compound; symmetry; system; method; result
Hf2N2ClBr; #160; two-dimensional crystal, 1-layer slab; PBE+D3(BJ); "average nearest-neighbor distance 2.345 Å; separation of the outermost nuclei along the surface normal 6.383 Å; lattice constant a 3.582 Å"
gold; -; (311) thin film, about 12 Å thick, with aluminum in place of the outermost gold; DFT-PBE; "average nearest-neighbor distance 2.703 Å; separation of the outermost nuclei along the surface normal 10.43 Å; shortest interatomic distance between a substituted site and the remainder of the film 2.568 Å"
(001)-oriented rutile magnesium difluoride surface; #136; d_slab = 7.5 Å; DFT-r2SCAN; "average nearest-neighbor distance 1.909 Å; separation of the film's two opposite outermost atomic planes 6.133 Å; minimum distance between any two atoms 1.870 Å"
(110)-oriented chalcopyrite-type NaPN2 surface; -; d_slab = 7.0 Å; DFT-PBEsol; "average nearest-neighbor distance 1.792 Å; separation of the film's two opposite outermost atomic planes 6.319 Å; minimum distance between any two atoms 1.530 Å"